Simulation summary

crystal	case	theory	remark	result
clean Mo(110)	Mo(CO)6 adsorbed on a full inhibitor layer of 1-octanethiol (bound by OctSH → C8H17S* + ½ H2; 5.9 per nm²), 1.54 nm² slab cell, gas phase at 10 Pa	transition-state theory on rev-vdW-DF2//r2SCAN+rVV10	not checked against measurements; with estimated vibrations	log₁₀ of the equilibrium fractional surface coverage of the undissociated molecule at 250 °C, reactions excluded -10.4
bare W(110)	MoCl5 adsorbed on a full inhibitor layer of diethyl disulfide (bound by Et2S2 → 2 C2H5S*; 2.7 per nm²), 1.48 nm² cell, gas at 10 Pa	transition-state theory on r2SCAN+rVV10	not checked against measurements; the inhibitors move aside, over an unknown barrier; with estimated vibrations	log₁₀ of the equilibrium fractional surface coverage of the undissociated molecule at 400 °C, reactions excluded 0.0
clean Ru(0001)	(diethylamino)trimethylsilane adsorbed, 1.01 nm² slab cell, gas phase at 10 Pa	transition-state theory on r2SCAN+rVV10	-	log₁₀ of the equilibrium fractional surface coverage of the undissociated molecule at 250 °C, reactions excluded -1.8
clean Cu(111)	(cyclopentadienyl)tris(dimethylamido)hafnium adsorbed on a full inhibitor layer of butylamine (bound by BuNH2 → C4H10N* + ½ H2; 6.1 per nm²), 1.48 nm² slab cell, gas phase at 10 Pa	transition-state theory on rev-vdW-DF2//r2SCAN+rVV10	not checked against measurements; with estimated vibrations	log₁₀ of the equilibrium fractional surface coverage of the undissociated molecule at 250 °C, reactions excluded -12.0
clean TiN(100) surface	tetrakis(dimethylamido)molybdenum adsorbed on a full inhibitor layer of acetylacetone (enol) (bound by Hacac → C5H7O2* + ½ H2; 3.4 per nm²), less one molecule per cell,, 1.78 nm² slab cell, gas phase at 10 Pa	transition-state theory on r2SCAN+rVV10	not checked against measurements; with estimated vibrations	log₁₀ of the equilibrium fractional surface coverage of the undissociated molecule at 250 °C, reactions excluded -8.9
a-HfO₂ (6.7 OH/nm²)	trimethylindium adsorbed, 1.19 nm² slab cell, gas phase at 10 Pa	transition-state theory on r2SCAN+rVV10	not checked against measurements; one patch of a glass that a learned potential made	log₁₀ of the equilibrium fractional surface coverage of the undissociated molecule at 250 °C, reactions excluded -2.9
a-Al₂O₃ (7.2 OH/nm²)	Mo(CO)6 adsorbed on a full inhibitor layer of acetylacetone (enol) (bound by Hacac + OH* → C5H7O2* + H2O; 3.6 per nm²), 1.11 nm² slab cell, gas phase at 10 Pa	transition-state theory on rev-vdW-DF2//r2SCAN+rVV10	not checked against measurements; one patch of a glass that a learned potential made; the slab has a lower form; with estimated vibrations	log₁₀ of the equilibrium fractional surface coverage of the undissociated molecule at 250 °C, reactions excluded -9.9
amorphous SiO2 with 4.1 OH per nm²	MoF6 adsorbed on a full inhibitor layer of bis(dimethylamino)dimethylsilane (bound by SiMe2(NMe2)2 + H* → SiC4H12N* + C2H7N; 2.1 per nm²), less one molecule per cell,, 1.45 nm² cell, gas at 10 Pa	transition-state theory on optB88-vdW//r2SCAN+rVV10	not checked against measurements; its electronic state is in doubt; one patch of a glass that a learned potential made; the reference layer relaxed to a lower form; the slab has a lower form; with estimated vibrations	log₁₀ of the equilibrium fractional surface coverage of the undissociated molecule at 400 °C, reactions excluded -7.7
NH₂/NH-terminated amorphous Si₃N₄ (4.3 NH₂/nm², 4.3 NH/nm²)	methoxo(methyl)bis(methylcyclopentadienyl)hafnium adsorbed on a full inhibitor layer of acetylacetone (enol) (bound by Hacac + NH2* → C5H7O2* + NH3; 3.4 per nm²), less one molecule per cell,, 1.16 nm² slab cell, gas phase at 10 Pa	transition-state theory on HSE06-D3(BJ)//r2SCAN+rVV10	not checked against measurements; one patch of a glass that a learned potential made; the slab has a lower form; with estimated vibrations	log₁₀ of the equilibrium fractional surface coverage of the undissociated molecule at 250 °C, reactions excluded -6.7
clean Co(0001)	acetic acid adsorbed, 0.84 nm² slab cell, gas phase at 10 Pa	transition-state theory on optB88-vdW//r2SCAN+rVV10	not checked against measurements	log₁₀ of the equilibrium fractional surface coverage of the undissociated molecule at 250 °C, reactions excluded -5.3
monoclinic ZrO₂(1̄11), hydroxylated (4.5 bridging OH per nm²)	tricarbonyl(trimethylenemethane)ruthenium adsorbed on a full inhibitor layer of butylphosphonic acid (bound by BuPO3H2 + OH* → PC4H10O3* + H2O; 4.5 per nm²), less one molecule per cell,, 1.33 nm² slab cell, gas phase at 10 Pa	transition-state theory on rev-vdW-DF2//r2SCAN+rVV10	not checked against measurements; the reference layer relaxed to a lower form; with estimated vibrations	log₁₀ of the equilibrium fractional surface coverage of the undissociated molecule at 250 °C, reactions excluded -10.0
bare C54-phase TiSi₂(001)	MoCl5 adsorbed on a full inhibitor layer of butanethiol (bound by BuSH → C4H9S* + H*; 5.1 per nm²), less one molecule per cell,, 1.57 nm² slab cell, gas phase at 10 Pa	transition-state theory on rev-vdW-DF2//r2SCAN+rVV10	not checked against measurements; the slab has a lower form; with estimated vibrations	log₁₀ of the equilibrium fractional surface coverage of the undissociated molecule at 400 °C, reactions excluded -1.6